DFT results

- Al2PAs (space group Pmn21), (100) surface, 9.9 Å film: WC (remark: doubtful: it includes the strain energy of another functional's geometry) surface energy 0.9 J m-2
- monoclinic hafnium titanate (HfTiO<sub>4</sub>) (space group P2<sub>1</sub>), (100) face, slab thickness = 9.9 Å: PBE+U (remark: doubtful: it includes the strain energy of another functional's geometry) surface energy 1.4 J m-2
- (11-20)-oriented N-phase sodium niobate surface, slab thickness = 5.5 Å: SevenNet-0 (machine-learned potential) surface energy 0.6 J m-2
- (11-20)-oriented rosiaite-type strontium metaantimonate surface, slab thickness = 8.0 Å: PET-OMat-S (machine-learned potential) surface energy 1.2 J m-2
- (11-20)-oriented hexagonal CuAl surface (space group P-6m2), slab thickness = 7.0 Å: LDA surface energy 1.5 J m-2
- Y2O2Te (space group I4/mmm), (100) surface, 9.7 Å film: LDA (remark: doubtful: it includes the strain energy of another functional's geometry) surface energy 1.5 J m-2
- ferroelectric LiNbO3 (space group R3c), (11-20) surface, 5.1 Å film: PET-MAD-S 1.6 (machine-learned potential) surface energy 1.0 J m-2
- (0001)-oriented hexagonal InMo<sub>3</sub>Se<sub>3</sub> surface (space group P6<sub>3</sub>/m), slab thickness = 11.2 Å: RPBE (remark: doubtful: it includes the strain energy of another functional's geometry) surface energy 0.8 J m-2